At the r2SCAN+U level, CuZn2MnInO5 (R3m) shows a Young's modulus of 101 GPa. According to HSE06, Cu2TaIr3S8 (I-42m) has a Young's modulus of 133 GPa, a shear modulus of 50 GPa and a bulk modulus of 121 GPa.